{"formula": "LaYGa2O6", "sg": "#121", "xc": "GGA-PBE", "volume per atom [Å3/atom]": 11.8}
{"formula": "CdI2-type SnSe2", "case": "uniaxially strained by +3% along [1-100]", "xc": "revPBE+D3(BJ)", "lowest Γ-point phonon frequency excluding acoustic modes (imaginary reported as negative) [1/cm]": 136.6}
{"formula": "GeSi9", "sg": "#82", "case": "ε_biax = -1.6% in the (001) plane", "xc": "HSEsol", "calculated min. direct gap [eV]": 1.543}
{"formula": "HfPtSeSTe2", "case": "sheet, on the lattice of HfZrSeSTe2", "xc": "GGA-PBEsol", "calculated band gap [eV]": 0.00}